Simulation summary

formula & space group & theory & formation energy per atom [eV per atom] \\
\hline
trigonal SrBe₉O₁₀ & P3 & r2SCAN & -2.85 \\